| Formula | Symmetry | System | Functional | Remark | Result |
|---|---|---|---|---|---|
| praseodymium iron rhodium boride (Pr3Fe4RhB2) | P4/mbm | - | PBE | - | energy of formation 0.0 eV/atom |
| HfCoNiSi2 | I-4m2 | - | PBE | - | net moment 0.1 μB/atom |
| tantalum vanadium carbide (Ta2VC3) | Immm | ε_biax = +2.4% in the (001) plane | PW91 | - | volume 11 Å³/atom |
| IrPdGe | P4/nmm | - | LDA | doubtful: it includes the strain energy of another functional's geometry | energy of formation -0.2 eV/atom |
| hafnium cobalt nickel silicide (Hf2CoNiSi2) | R3m | - | revTPSS | - | calculated band gap 0.0 eV |
| barium strontium niobium oxide (BaSrNb2O6) | Fm-3m | - | HSE03 | - | calculated band gap 0.0 eV |
| GeSi4C5 | P3m1 | ε_biax = +1% in the (0001) plane | PET-MAD-S 1.6+D3(BJ) (machine-learned potential) | - | energy relative to the unstrained cell 3.630 meV/atom; mean in-plane stress, positive in tension 5.389 GPa |
| Ag3CuNi2Sn2 | Pm | -1% uniaxial strain along [001] | PBEsol | doubtful: the average over energy may be far from the value at the Fermi level itself, and can even change the other way | density of states within about 0.2 eV of the Fermi level 0.426 states/eV per atom |
| Li-Sc-Ta-Ir compound Li2ScTaIr4 | R-3m | - | MACE-MPA-0 (machine-learned potential) | without LO-TO splitting | top optical phonon 448 cm-1 |
| sodium niobium sulfide (NaNbS2) | P63/mmc | - | PBEsol | - | calculated smallest direct gap 1.342 eV |
| Mn-Au compound MnAu | Pm-3m | - | PBEsol | not the ground state | volume 16 Å³/atom |
| AgAlO2 | P63/mmc | +1.5% biaxial strain in the (0001) plane | PBE+D3(BJ) | - | mean electron mass 0.46 m_e |